MgZnO2 (R-3m), -3% uniaxial strain along [0001], other dimensions held by DFT (PBEsol) -> energy relative to the unstrained structure 9.125 meV atom⁻¹, uniaxial stress (+ tensile, − compressive) -9.961 GPa